Formula	Symmetry	Method	Reflectance (450 nm) [%]	Reflectance (550 nm) [%]	Reflectance (633 nm) [%]	Reflectance (650 nm) [%]
trigonal As2 Se1 Y3	No. 164	r²SCAN	32	26	24	22
V3Fe	Pm-3n	r²SCAN	62	66	68	68